Q: What does HSE06 give for INaO<sub>6</sub>Pt in P-31c, No. 163?
A: The calculated least direct gap is 3.94 eV, the calculated band gap with spin-orbit coupling is 3.77 eV and the calculated least direct gap with spin-orbit coupling is 3.82 eV.

Task: estimate the HSE06 result for DyRbS<sub>2</sub> in R-3m, No. 166 (remark: 4f levels left out).
Answer: calculated least direct gap 3.92 eV